HSE run on gallium nitride (GaN), Sn-O pair (Sn_{Ga}–O_{N}), ground-state structure at each charge state q (remark: the pair may not be bound; not checked against measurements) finished: transition level above the valence band top at a hydrostatic volume change of -1.5% (+2/0) = 2.474 eV, transition level above the valence band top at a hydrostatic volume change of +1.5% (+2/0) = 2.442 eV, transition level above the valence band top at -2% biaxial strain in the (001) plane (+2/0) = 2.424 eV, transition level above the valence band top at +2% biaxial strain in the (001) plane (+2/0) = 2.322 eV, transition level above the valence band top at -1% strain under uniaxial stress along [100] in the most favourable orientation (+2/0) = 2.397 eV, transition level above the valence band top at +1% strain under uniaxial stress along [100] in the most favourable orientation (+2/0) = 2.414 eV
HSE run on rhombohedral lanthanum aluminate in #167, F-Ca pair (F_{O}–Ca_{La}), ground-state structure at each charge state q (remark: rough, as the host's stress is far from linear; the supercell may bias an open shell's anisotropy; depends on the cell's size; not checked against measurements) finished: transition level above the valence band top at a hydrostatic volume change of -1.5% (+1/0) = 0.127 eV, transition level above the valence band top at a hydrostatic volume change of +1.5% (+1/0) = 0.149 eV